At the r2SCAN ΔSCF on r2SCAN+rVV10 geometries level, an In atom (in C2H6InO; bonded to O and C, and to 2 O of the surface) of the adsorbed product of the step O-InMe2* + H2O2 → O-InMe(OMe)* + H2O (earlier: InMe3 binds at O-H and loses Me as CH4) on hydroxylated cubic bixbyite In2O3(111) (3.4 bridging OH/nm²) (at a coverage of 0.56/nm²) (remark: its lab check passed, but had no case like this; its calibration, in a metal, may not carry over; the product may have lower forms) shows an E_B(In 3d5/2) (adsorbate-free surface E_vac = 0, calibrated to one experimental line) of 449.22 eV.
At the r2SCAN ΔSCF on r2SCAN+rVV10 geometries level, a surface In atom (bonded to 3 P, and to Cl of the adsorbate; 0.2 Å below the adsorbate-free surface's top heavy atom) beside reacted SiH2Cl2 (split into ClH2Si (on P) and Cl (on In)) on pristine InP (110) facet (at a coverage of 0.68/nm²) (remark: its lab check passed, but had no case like this; its calibration, in a metal, may not carry over; other products may be lower) shows an E_B(In 3d5/2) (adsorbate-free surface E_vac = 0, calibrated to one experimental line) of 449.30 eV.